Computed values

crystal & case & method & shortest Si(adsorbate)-Y(surface) bond length [Å] & shortest H(adsorbate)-Y(surface) bond length [Å] & shortest Si(adsorbate)-O(surface) bond length [Å] & largest change in silicon-hydrogen bond length on adsorption [Å] & maximum adsorption-induced Si–Si bond length change [Å] \\
\hline
Si2H6 adsorbed on fluorinated bixbyite Y2O3(111) with 3.1 bridging F per nm² & adsorbed without dissociation, 0.52/nm² & r2SCAN+rVV10 & 3.17 & 2.42 & 1.79 & 0.076 & 0.029 \\